crystal, system, functional, remark, result
clean W(110) surface, "reaction Mo(PhEt)2 → C16H19Mo* + H* (by C-H scission; Mo(PhEt)2 = bis(ethylbenzene)molybdenum) at a full inhibitor layer of pyridine (bound by pyridine → C5H4N* + ½ H2; 4.7 per nm²), supercell area 1.48 nm², p_gas = 10 Pa", transition-state theory on optB88-vdW//r2SCAN+rVV10, "not checked against measurements; a structure isn't fully relaxed; the inhibitors move aside, over an unknown barrier; with estimated vibrations", log10 of the reaction probability at 250 °C -16.1
clean Mo(110) surface, "reaction MoCl5 → MoCl4* + Cl* at a full inhibitor layer of butyl(dimethylamino)dimethylsilane (bound by SiMe2(nBu)(NMe2) → SiC8H20N* + ½ H2; 2.0 per nm²), supercell area 1.54 nm², p_gas = 10 Pa", transition-state theory on rev-vdW-DF2//r2SCAN+rVV10, "not checked against measurements; an upper limit; the inhibitors move aside, over an unknown barrier; with estimated vibrations", log10 of the reaction probability at 400 °C 0.0
bare TiN(100), "reaction [C4H9S]* + W(CO)6 → [C4H9S]W(CO)5* + CO at a full inhibitor layer of butanethiol (bound by BuSH → C4H9S* + ½ H2; 5.6 per nm²), 1.78 nm² cell, gas at 10 Pa", transition-state theory on rev-vdW-DF2//r2SCAN+rVV10, "not checked against measurements; from a constrained structure, not a true saddle; the reference layer relaxed to a lower form; with estimated vibrations", log10 of the reaction probability at 250 °C -56.1